the study of a defect (r²SCAN, against HSE06's band edges) run on BaAu2O4 [I41/a], interstitial H finished: formation energy of the defect with the Fermi level at mid-gap, under growth conditions that favour it = 1.47 eV
r2SCAN run on LaV3O9 (lanthanum vanadium oxide) [C222_1, no. 20] finished: ρ = 3.44 g/cm3, decomposition energy ΔEd (compound minus competing phases) = 34 meV/atom, E_coh per atom = 6.16 eV atom⁻¹